First-principles data

Crystal & Case & Theory & Remark & Ta 4f7/2 BE (vs. E$_F$, one-point calibration to experiment) [eV] & Ta 4f7/2 binding energy shift relative to the substrate peak [eV] & Initial-state component of the Ta 4f7/2 binding energy shift with respect to the substrate line [eV] & Final-state (screening) contribution to the Ta 4f7/2 binding energy shift from the substrate line [eV] \\
\hline
clean Ta(110) & surface Ta atom (bonded to H and 10 Ta, and to Si of the adsorbate; 0.1 Å above the adsorbate-free surface's top heavy atom; Ta-Ta 2.82 to 3.37 Å, Ta-adsorbate Si 2.84 Å) beside reacted SiH3(NiPr2) (split into C6H14NSi (on Ta) and 3 × H (on Ta)), at a coverage of 0.81/nm² & r2SCAN ΔSCF on r2SCAN+rVV10 geometries & its lab check passed, but had no case like this; other products may be lower & 22.19 & 0.62 & 0.72 & -0.10 \\